{"formula": "layered hexagonal (held flat) AlN with Sc on 8.33% of the cation sites", "case": "clamped to the wurtzite phase's (0001) plane at -3% biaxial strain, one quasi-random Al44Sc4N48 cell", "xc": "r²SCAN", "remark": "not checked against measurements", "a [Å]": 3.051, "lattice parameter c [Å]": 4.629}